Computed values

Task: estimate the DFT-HSE06 result for K2AuCuTe2 (C2/m).
Answer: calculated energy band gap 2.03 eV

Task: estimate the DFT (LDA) result for B-type yttrium(III) oxide.
Answer: calculated energy band gap 3.93 eV
In the lab, Y2O3 (Ia-3) shows a band gap of 5.6 eV (approximate).

Q: What does DFT (LDA) give for rhombohedral TaNbRuCo3 (R3m) ((11-20) in-plane biaxial strain of +2.4%)?
A: The calculated energy band gap is 0.00 eV.

Task: estimate the DFT-HSE06 result for Y3TiO6 (R3).
Answer: calculated energy band gap 2.51 eV

Task: estimate the DFT-HSE06 result for LuTaN2O (P21/c).
Answer: calculated energy band gap 3.10 eV

Q: What does DFT (LDA) give for tetragonal Pd4Co5 (I4/mmm) (moments aligned ferromagnetically)?
A: The calculated energy band gap is 0.00 eV.

Q: What does DFT-HSE06 give for triclinic SrAg2SnS3Se (P1) (-0.75% [010] uniaxial strain)?
A: The calculated energy band gap is 1.10 eV.

Task: estimate the LDA (VWN) result for rhombohedral Pb2CdSnTe4 (R3m) (at 2 GPa) (remark: doubtful: the gap is so narrow that the bands may be crossed or inverted).
Answer: calculated energy band gap 0.08 eV